Simulation summary

1. AuCrSnSe3 [Cmcm]: r2SCAN meta-GGA dNN(Au–Se) 2.46 angstrom, dNN(Cr–Se) 2.57 angstrom, dNN(Sn–Se) 2.77 angstrom
2. TlAc2US6 [R3]: r²SCAN+rVV10 dNN(U–S) 2.62 angstrom, dNN(Ac–S) 2.94 angstrom, dNN(Tl–S) 3.00 angstrom
3. Ca3Ni3Al [Cmcm]: r2SCAN meta-GGA dNN(Ni–Ni) 2.41 angstrom, dNN(Ni–Al) 2.43 angstrom, dNN(Ca–Ni) 2.78 angstrom
4. TiV5Mn6 [Cmmm]: r2SCAN meta-GGA dNN(V–Mn) 2.55 angstrom, dNN(Ti–Mn) 2.59 angstrom
5. Sc5TiIr6 [Immm]: r2SCAN meta-GGA dNN(Ti–Ir) 2.70 angstrom, dNN(Sc–Ir) 2.74 angstrom
6. CuMnTaO6 [P4_2nm]: r²SCAN+U dNN(Mn–O) 1.88 angstrom, dNN(Ta–O) 1.95 angstrom, dNN(Cu–O) 1.96 angstrom
7. CaBi4Si3O13 [P6_3]: r2SCAN meta-GGA dNN(Si–O) 1.62 angstrom, dNN(Bi–O) 2.23 angstrom, dNN(Ca–O) 2.40 angstrom
8. RbCeCdTe3 [Cmcm]: r²SCAN+rVV10 dNN(Cd–Te) 2.80 angstrom, dNN(Ce–Te) 3.21 angstrom, dNN(Rb–Te) 3.66 angstrom
9. Li4Mn5O10 [P-1]: r²SCAN+U dNN(Mn–O) 1.88 angstrom, dNN(Li–O) 2.03 angstrom
10. Na3AlF6 [Immm]: r2SCAN meta-GGA dNN(Al–F) 1.80 angstrom, dNN(Na–F) 2.15 angstrom
11. Rb2MgVBr6 [R-3m]: r²SCAN+U+rVV10 dNN(Mg–Br) 2.64 angstrom, dNN(V–Br) 2.64 angstrom, dNN(Rb–Br) 3.72 angstrom
12. Rb2HgUCl6 [P2_1/m]: r²SCAN+rVV10 dNN(U–Cl) 2.61 angstrom, dNN(Rb–Cl) 3.25 angstrom, dNN(Hg–Cl) 3.34 angstrom